Ag5Ge (C2/m, monoclinic) / DFT (r2SCAN) (remark: doubtful: it includes the strain energy of another functional's geometry) / formation energy: 0.10 eV per atom
C5H5NO3 (P-1, triclinic) / rVV10 / formation energy: -0.42 eV per atom